Within DFT-r2SCAN, Ru6Nb2B (space group Fm-3m) is found to have a density of states within about 0.2 eV of the Fermi energy of 0.607 states/eV per atom. Within BEEF-vdW, VMoS2Se2 (space group P3m1) (at 2 GPa) is found to have a density of states within about 0.2 eV of the Fermi energy of 0.238 states/eV per atom, a spin polarisation in the vicinity of the Fermi level of -56.35 % and a highest spin magnetic moment among all atomic sites of 0.866 μ_B. Sc2GeTe (space group P63/mmc) (+3.6% uniaxial strain along [11-20]) was studied in vdW-DF-cx, where its density of states within about 0.2 eV of the Fermi energy equals 0.214 states/eV per atom. Within rMS-RPBEl, RhPtLa2P2 (space group P-6m2) is found to have a density of states within about 0.2 eV of the Fermi energy of 0.326 states/eV per atom. Within DFT-HSE06, SnNiLa2 (space group R3m) is found to have a density of states within about 0.2 eV of the Fermi energy of 0.513 states/eV per atom and a mean carrier speed at the Fermi energy of 3.382 10⁵ m/s. Ti6Ga2C (space group P4/mmm) (-2% uniaxial strain along [001]) was studied in LDA (VWN), where its density of states within about 0.2 eV of the Fermi energy equals 1.082 states/eV per atom. Within N12-SX, GaCuY2 (space group Fm-3m) is found to have a density of states within about 0.2 eV of the Fermi energy of 0.464 states/eV per atom and a mean carrier speed at the Fermi energy of 4.402 10⁵ m/s. Ga2Ag2SSe3 (space group R3m) was studied in BEEF-vdW, where its density of states within about 0.2 eV of the Fermi energy equals 0.765 states/eV per atom. Within DFT-PBEsol, V3ZrC4 (space group Pm-3m) is found to have a density of states within about 0.2 eV of the Fermi energy of 0.543 states/eV per atom, a G_Hill of 195.5 GPa, a Young's modulus E in the Hill approximation of 477.4 GPa, a c11 of 598.4 GPa, a c12 of 128.8 GPa and a c44 of 172.9 GPa. Within AM05, TaTiMg (space group P4/nmm) is found to have a density of states within about 0.2 eV of the Fermi energy of 0.938 states/eV per atom. Within DFT-r2SCAN, SnCo8 (space group I4/mmm) is found to have a density of states within about 0.2 eV of the Fermi energy of 0.648 states/eV per atom, a spin polarisation in the vicinity of the Fermi level of -52.38 % and a highest spin magnetic moment among all atomic sites of 1.871 μ_B. Al2Hf3ZrC2 (space group P3m1) (on the lattice of ZrNb3Al2C2) was studied in HISS, where its density of states within about 0.2 eV of the Fermi energy equals 0.256 states/eV per atom. W2Ru2CN (space group Imm2) was studied in DFT-HSE06, where its density of states within about 0.2 eV of the Fermi energy equals 0.454 states/eV per atom. Within DFT-r2SCAN, CoRuW6 (space group Pm-3) is found to have a density of states within about 0.2 eV of the Fermi energy of 1.042 states/eV per atom. LiCd9 (space group P4/mmm) was studied in r2SCAN+SOC, where its density of states within about 0.2 eV of the Fermi energy equals 0.322 states/eV per atom. tantalum disulfide (space group R-3m) (-1.6% biaxial strain in the (0001) plane) was studied in r2SCAN+rVV10, where its density of states within about 0.2 eV of the Fermi energy equals 0.456 states/eV per atom, its mean carrier speed at the Fermi energy equals 5.659 10⁵ m/s, its E_strained − E_unstrained equals 6.930 meV/atom and its average in-plane stress (tensile positive) equals -3.540 GPa. Within MS1, WLuSr2O6 (space group C2/m) (+4.5% shear strain between [100] and [010]) is found to have a density of states within about 0.2 eV of the Fermi energy of 0.351 states/eV per atom. Within DFT-HSE06, Zr6N2O (space group P-31m) is found to have a density of states within about 0.2 eV of the Fermi energy of 0.534 states/eV per atom. Within DFT-r2SCAN, Ca2MgRh2 (space group Immm) is found to have a density of states within about 0.2 eV of the Fermi energy of 0.441 states/eV per atom. SnPd2Mg2 (space group Immm) was studied in DFT (LDA), where its density of states within about 0.2 eV of the Fermi energy equals 0.400 states/eV per atom. Within HISS+SOC, Nb3ZrC4 (space group Pm-3m) is found to have a density of states within about 0.2 eV of the Fermi energy of 0.281 states/eV per atom. Within DFT-r2SCAN, Al2GaFe3 (space group P4/mmm) (-1.2% biaxial strain in the (001) plane) (remark: doubtful: it relaxed to a cell whose proportions differ from the given one's by over 8%) is found to have a density of states within about 0.2 eV of the Fermi energy of 0.877 states/eV per atom, a spin polarisation in the vicinity of the Fermi level of -63.88 %, a highest spin magnetic moment among all atomic sites of 2.272 μ_B, an E_strained − E_unstrained of 29.50 meV/atom and an average in-plane stress (tensile positive) of -9.405 GPa. Pd2NiSn (space group Fm-3m) was studied in r2SCAN+rVV10, where its density of states within about 0.2 eV of the Fermi energy equals 0.550 states/eV per atom and its mean carrier speed at the Fermi energy equals 6.293 10⁵ m/s. Within DFT-HSE06, AlCr2B (space group P63/mmc) (+1.6% uniaxial strain along [11-20], other dimensions held) is found to have a density of states within about 0.2 eV of the Fermi energy of 0.187 states/eV per atom, an E_strained − E_unstrained of 1.765 meV/atom and a σ (uniaxial, tension positive) of 3.687 GPa. Within OFR2, PtTe (space group R-3m) (-1.6% biaxial strain in the (0001) plane) is found to have a density of states within about 0.2 eV of the Fermi energy of 0.464 states/eV per atom and a mean carrier speed at the Fermi energy of 7.859 10⁵ m/s. AlB2-type scandium diboride was studied in HSE03, where its density of states within about 0.2 eV of the Fermi energy equals 0.245 states/eV per atom and its mean carrier speed at the Fermi energy equals 6.881 10⁵ m/s. GaAuMg2Sr (space group I4mm) was studied in DFT (LDA), where its density of states within about 0.2 eV of the Fermi energy equals 0.640 states/eV per atom. Ni2Pt7 (space group P-31m) (+2.4% biaxial strain in the (11-20) plane) was studied in DFT-r2SCAN, where its density of states within about 0.2 eV of the Fermi energy equals 0.881 states/eV per atom, its spin polarisation in the vicinity of the Fermi level equals -25.92 %, its highest spin magnetic moment among all atomic sites equals 1.249 μ_B, its E_strained − E_unstrained equals 18.26 meV/atom and its average in-plane stress (tensile positive) equals 7.991 GPa. Ti4ZnCoN2 (space group Amm2) (+2.4% biaxial strain in the (010) plane) was studied in HISS, where its density of states within about 0.2 eV of the Fermi energy equals 0.354 states/eV per atom, its E_strained − E_unstrained equals 18.03 meV/atom and its average in-plane stress (tensile positive) equals 9.839 GPa. AuBa2Si (space group R3m) was studied in DFT-r2SCAN, where its density of states within about 0.2 eV of the Fermi energy equals 0.649 states/eV per atom, its mean carrier speed at the Fermi energy equals 3.416 10⁵ m/s, its orientationally averaged unscreened plasma frequency equals 2.476 eV, its ωp (basal plane) equals 2.871 eV, its unscreened plasma frequency along c equals 1.377 eV and its direction-averaged ρλ equals 31.41 10⁻¹⁶ Ω m². CuLaSi (space group P63/mmc) (-4.5% uniaxial strain along [11-20], other dimensions held) was studied in DFT-r2SCAN, where its density of states within about 0.2 eV of the Fermi energy equals 0.515 states/eV per atom, its E_strained − E_unstrained equals 24.00 meV/atom and its σ (uniaxial, tension positive) equals -7.787 GPa. Zr3N (space group P6322) was studied in DFT-HSE06, where its density of states within about 0.2 eV of the Fermi energy equals 0.270 states/eV per atom.